Task: estimate the r²SCAN+rVV10 result for the (0 2 1) facet of (NO)(B₂F₇) (P2₁).
Answer: surface energy 0.16 J/m²

Q: What does r²SCAN give for the (111) surface of Li3Al (Pm-3m)?
A: The surface energy is 0.05 J/m².

Q: What does AMSET without the carriers' screening of phonons (r²SCAN's bands fitted to HSE06's, with spin-orbit coupling) give for Ca₃Sb₂ (Pnma) (temperature: 900, bands: hse06, carriers: holes, doping: 19)?
A: The mobility of holes at 900 K by AMSET is 1 cm²/(V s), the mobility of holes at 900 K by AMSET along the second-best axis is 1 cm²/(V s), the share of polar phonons in the pure crystal's scattering of holes at 900 K is 86 %, the rate at which polar phonons scatter holes in the pure crystal at 900 K is 503.0 per ps, the mobility with 10¹⁹ holes per cm³ at 900 K by AMSET is 1 cm²/(V s) and the conductivity with 10¹⁹ holes per cm³ at 900 K by AMSET is 2 S/cm.

Task: estimate the r²SCAN+D4 result for TeSe (P3221).
Answer: formation energy -0.01 eV per atom

Task: estimate the r²SCAN result for BeTaBO5 (P21/c).
Answer: bulk modulus 195 GPa

Q: What does r²SCAN give for the (213̄0) facet of Sn₆SiO₈ (P6₃mc)?
A: The surface energy is 0.35 J/m².

Q: What does r²SCAN, from the optical spectrum give for cubic antiperovskite Ni₃ZnN?
A: The plasma energy of the free electrons is 3.73 eV.

Task: estimate the a photodiode's simulation (drift-diffusion, with HSE06's gap and AMSET on r²SCAN's bands) result for perovskite SrHfS₃ (wavelength: 546, thickness: 2000, diameter: 80, bias: 5, gap: HSE06, bands: semilocal).
Answer: photodiode bandwidth 2.03 GHz, quantum efficiency at 546 nm 86 %, bandwidth-efficiency product 1.75 GHz and saturation current density 627.5 A/cm²

Task: estimate the r²SCAN result for stannite Cu₂ZnGeTe₄.
Answer: formation energy -0.23 eV per atom

Task: estimate the r²SCAN+D4 result for HfNbBi₂ (Amm2).
Answer: volume 23.3 Å³ per atom

Task: estimate the r²SCAN result for HfAu₂ (P6₂22).
Answer: shear modulus 61 GPa and Young's modulus 163 GPa

Q: What does r²SCAN+rVV10 give for MgNbRuIn (F4̄3m)?
A: The density is 8.28 g/cm³, the energy above competing phases is 73 meV/atom and the cohesive energy is 4.66 eV/atom.

Task: estimate the PBEsol result for Ti₄Pt₃ (I4/mmm).
Answer: net magnetic moment 0.00 μB per atom

Task: estimate the r²SCAN+U result for Sr₃WO₆ (P1).
Answer: density 6.29 g/cm³ and energy above competing phases -24 meV/atom

Task: estimate the r²SCAN result for ScTiNbB₆ (P6₃/mmc).
Answer: net magnetic moment 0.00 μB per atom

Q: What does Boltzmann equation in PET-MAD, on a structure that the potential relaxed and DFT didn't give for ordered Mg₀.₅Zn₀.₅Se (I4̄2d) (temperature: 300)?
A: The share of the lattice thermal conductivity that is tunnelling between modes at 300 K by the Boltzmann equation in a learned potential is 1.15 %, the share of the heat-carrying phonons' scattering that is by four-phonon collisions at 300 K by the Boltzmann equation in a learned potential is 12.6 %, the free path beyond which half of the heat is carried at 300 K by the Boltzmann equation in a learned potential is 173.8 nm, the lattice thermal conductivity along a at 300 K by the Boltzmann equation in a learned potential is 15.63 W/(m K), the lattice thermal conductivity along b at 300 K by the Boltzmann equation in a learned potential is 15.63 W/(m K) and the lattice thermal conductivity along c at 300 K by the Boltzmann equation in a learned potential is 15.26 W/(m K).

Q: What does r²SCAN+rVV10 give for Sn₂SbAsTe₂ (P3m1)?
A: The formation energy is -0.16 eV per atom.

Task: estimate the r²SCAN result for the (011̄8) facet of TiW₃ (R3̄m).
Answer: work function 4.82 eV

Q: What does r²SCAN give for the (2 1 0) facet of TlS (Fm3̄m) (remark: perhaps lowered by a distortion)?
A: The surface energy is 0.18 J/m².

Task: estimate the r²SCAN result for HfOSe (P2₁3) (temperature: 300).
Answer: lattice thermal conductivity along c at 300 K by the Boltzmann equation in r2SCAN 7.95 W/(m K)

Task: estimate the r²SCAN result for Na₃Ge (P4₂/mnm).
Answer: volume 30.3 Å³ per atom

Q: What does HSE06 give for TaSiO₄ (C2/m)?
A: The formation energy is -2.69 eV per atom.

Task: estimate the r²SCAN result for NbB₂ (R3̄m).
Answer: net magnetic moment 0.00 μB per atom

Task: estimate the r²SCAN+rVV10 result for HfRuIr₂Ga₂ (P3̄m1).
Answer: density 15.13 g/cm³, energy above competing phases 33 meV/atom, cohesive energy 6.48 eV/atom and states at Fermi level 0.20 per eV per atom

Q: What does r²SCAN give for the (2 2 1) facet of Cu₃Al (C2/m)?
A: The work function is 4.78 eV.

Q: What does r²SCAN, with independent particles give for Ag₃Ge₅P₆ (I4̄3m) (gap: own, wavelength: 365, period: 100, width: 30, height: 150)?
A: The film's refractive index n at 365 nm is 3.93 and the film's extinction coefficient k at 365 nm is 2.59.

Q: What does r²SCAN give for ordered In₀.₅Ga₀.₅P (P3m1)?
A: The density is 4.45 g/cm³, the energy above competing phases is 49 meV/atom and the cohesive energy is 3.40 eV/atom.

Q: What does r²SCAN give for the (0 0 1) facet of ZrW₂O₈ (C2/m)?
A: The surface energy is 0.23 J/m².

Task: estimate the HSEsol result for TlGa₃Al₄I₁₆ (P2).
Answer: net magnetic moment 0.00 μB per atom

Q: What does r²SCAN give for Mg₅Ga₆O₁₄ (Pmma)?
A: The shear modulus is 97 GPa and the Young's modulus is 246 GPa.

Q: What does spin-polarised G0W0@r²SCAN+U give for T′-La2CuO4 (I4/mmm) (start: r²SCAN+U)?
A: The margin from the conduction edge up to the lowest empty d level by G0W0 from r2SCAN+U is 0.00 eV.

Q: What does r²SCAN give for BaPt2Be2 (I4/mmm)?
A: The volume is 19.5 Å³ per atom.